First-principles data

pristine surface of amorphous InGaZnO4, surface Ga atom (bonded to 4 O, and to S of the adsorbate; 1.7 Å below the adsorbate-free surface's top heavy atom) beside intact adsorbed H2S, adsorbed at an areal density of 0.86/nm² / r2SCAN on r2SCAN+rVV10 geometries (remark: one small patch, and a learned potential made the glass; at best metastable, as a reacted form is lower) / Bader charge of Ga (ground state) 1.82 e / Bader charge of Ga (with the core hole, counting its charge) 2.16 e
wurtzite GaN (space group P63mc), Sn on Ga's site next to a vacancy of N, charge +2 / DFT-r2SCAN (remark: the vacancy's electrons may be shared out unevenly) / Bader charge of Ga (mean over 2 atoms 2.5 Å from the defect's centre) 1.42 e / Bader charge of N (mean over 3 atoms 2.6 Å from the defect's centre) -1.59 e / Bader charge of Ga (one atom 2.6 Å from the defect's centre) 1.46 e / Bader charge of N (one atom 3.1 Å from the defect's centre) -1.60 e / Bader charge of Ga (one atom 3.1 Å from the defect's centre) 1.62 e / Bader charge of N (mean over 3 atoms 3.3 Å from the defect's centre) -1.59 e
β-gallium oxide, vacancy-vacancy pair (V_{O}–V_{Ga}), charge -1, on the Ga site with 4 O at 1.84 to 1.87 Å, the Ga site with 4 O at 1.84 to 1.87 Å, the O site with 3 Ga at 1.84 to 1.94 Å and the Ga site with 4 O at 1.84 to 1.87 Å, atom: Ga with 6 O at 1.93 to 2.03 Å, part of the defect / DFT-r2SCAN / Bader charge of Ga (ground state) 2.00 e
zinc-blende GaAs (space group F-43m), Sn on As's site, charge -1 / DFT-r2SCAN / Bader charge of Ga (mean over 4 atoms 2.5 Å from the defect's centre) 0.47 e / Bader charge of As (mean over 3 atoms 4.0 Å from the defect's centre) -0.67 e / Bader charge of As (mean over 9 atoms 4.1 Å from the defect's centre) -0.67 e
CuAu-I ordered In0.5Ga0.5As, antimony-on-gallium substitution (Sb_{Ga}), In and Ga in alternate (001) planes (the real alloy is mostly random), charge +2, atom: Ga with 4 As at 2.46 to 2.53 Å, 4.2 Å from the defect / DFT-r2SCAN / Bader charge of Ga (ground state) 0.68 e / change in the Bader charge of Ga (from the perfect crystal) 0.00 e
clean (0001) face of Al2O3 in the alpha phase, Ga atom (bonded to 3 C, and to O of the surface) of intact adsorbed GaEt3, adsorbed at an areal density of 0.73/nm² / r2SCAN on r2SCAN+rVV10 geometries (remark: at best metastable, as a reacted form is lower) / Bader charge of Ga (ground state) 1.40 e / Bader charge of Ga (with the core hole, counting its charge) 1.63 e / adsorbate's gain of Bader electrons with the core hole (which overstates the charge transfer) 0.20
bare (10-10) face of AlN, Ga atom (in CH3Ga; bonded to C, and to 2 N and Al of the surface) of reacted GaMe3 (split into CH3Ga (on Al and N) and 2 × CH3 (on Al)), adsorbed at an areal density of 1.08/nm² / r2SCAN on r2SCAN+rVV10 geometries (remark: other products may be lower) / Bader charge of Ga (ground state) 1.40 e / Bader charge of Ga (with the core hole, counting its charge) 1.62 e / adsorbate's gain of Bader electrons with the core hole (which overstates the charge transfer) 0.43